Calculated properties

trigonal Ga4N3As (space group P3m1, no. 156), (10-10) in-plane biaxial strain of +3% | DFT-HSE06 | DOS within ~0.2 eV of EF: 0.087 states/eV per atom
tetragonal PbHf2 (space group I4/mmm, no. 139) | DFT-HSE06 | DOS within ~0.2 eV of EF: 0.289 states/eV per atom | average Fermi velocity: 4.693 10⁵ m/s